1. β-Si3N4(0001) with 6.0 NH2 and 6.0 NH per nm², C atom (in C6H18N3Zr; bonded to 3 H and C; one of 2 alike) of the adsorbed product of the step N-Zr(NEtMe)3* + NH3 → N-Zr(NH2)(NEtMe)2* + HNEtMe (earlier: Zr(NEtMe)4 binds at N-H and loses NEtMe as HNEtMe), coverage 0.67 per nm²: r2SCAN ΔSCF on r2SCAN+rVV10 geometries (remark: not checked against measurements; the product may have lower forms) core-level C 1s binding-energy shift relative to C bonded to 3 H and C in gaseous Zr(NEtMe)4 -1.43 eV, initial-state part of the C 1s shift (relative to C bonded to 3 H and C in gaseous Zr(NEtMe)4) -0.56 eV, final-state (screening) part of the C 1s shift (relative to C bonded to 3 H and C in gaseous Zr(NEtMe)4) -0.87 eV
2. monoclinic hafnium(IV) oxide, Cu<sub>i</sub>-C<sub>O</sub>, charge -1, on the O site with 4 Hf at 2.14 to 2.25 Å, atom: C with 1 Cu at 1.92 Å and 4 Hf at 2.13 to 2.22 Å, part of the defect: r2SCAN ΔSCF (remark: such values missed their lab check) C 1s core-level shift with respect to the carbon interstitial in the +4 charge state -11.49 eV, C 1s initial-state CLS vs. C_i (q = +4) -10.01 eV, final-state contribution to the C 1s core-level shift relative to interstitial C in charge state +4 -1.48 eV
3. bare Ir(111), C atom (bonded to 3 H and C; one of 3 alike) of intact adsorbed dicobalt hexacarbonyl tert-butylacetylene, coverage 0.63 per nm²: PBEsol ΔSCF on r2SCAN+rVV10 geometries (remark: not checked against measurements; partly dissociated, with a bond stretched by over 18%; at best metastable, as a reacted form is lower) core-level C 1s binding-energy shift (relative to C bonded to 3 H and C in gaseous CCTBA, after adding the adsorbate-free surface's work function) -1.43 eV
4. clean (0001) surface of cobalt, C atom (bonded to H and 2 C, and to 2 Co of the surface; one of 2 alike) of intact adsorbed (benzene)(1,3-cyclohexadiene)ruthenium, adsorbate coverage of 1.19 per nm²: PBEsol ΔSCF on r2SCAN+rVV10 geometries (remark: not checked against measurements; partly dissociated, with a bond stretched by over 18%) core-level C 1s binding-energy shift (relative to C bonded to H, 2 C and Ru in gaseous Ru(C6H6)(chd), C-C 1.42 to 1.43 Å, C-Ru 2.13 Å, after adding the adsorbate-free surface's work function) -0.49 eV
5. 4H-SiC [P63mc], Sc on Si's site next to interstitial C, 4H polytype, charge +1, on the Si site with 4 C at 1.88 to 1.89 Å and the C site with 4 Si at 1.89 Å, atom: C with 1 C at 1.26 Å, 1 Si at 1.82 Å and 1 Sc at 2.23 Å, part of the defect: PBEsol ΔSCF on r2SCAN geometries (remark: such values missed their lab check) ΔE<sub>B</sub>(C 1s) relative to the perfect-crystal C site average 1.32 eV
6. Si(100)-2×1 surface saturated with H–Si–Si–OH dimers, all oriented the same way within a row, C atom (bonded to 3 H and O; one of 4 alike) of intact adsorbed Ti(OMe)4, adsorbate coverage of 0.85 per nm²: PBEsol ΔSCF on r2SCAN+rVV10 geometries (remark: not checked against measurements; the surface is metastable, as it has a lower form; at best metastable, as a reacted form is lower) core-level C 1s binding-energy shift (relative to C bonded to 3 H and O in gaseous Ti(OMe)4) -0.88 eV
7. bare monoclinic ZrO2(-111), C atom (bonded to 2 H and 2 C) of intact adsorbed EtCOOH, coverage 0.75 per nm²: PBEsol ΔSCF on r2SCAN+rVV10 geometries (remark: not checked against measurements; at best metastable, as a reacted form is lower; a bond of the surface opens) core-level C 1s binding-energy shift (relative to C bonded to 2 H and 2 C in gaseous EtCOOH) -1.49 eV
8. clean anatase TiO<sub>2</sub>(101) surface, C atom (bonded to 3 H and O) of intact adsorbed SiMe3(OMe), adsorbate coverage of 0.86 per nm²: HSE06 ΔSCF on r2SCAN+rVV10 geometries (remark: not checked against measurements) C 1s core-level shift vs. C bonded to 3 H and O in gas-phase SiMe3(OMe) -0.09 eV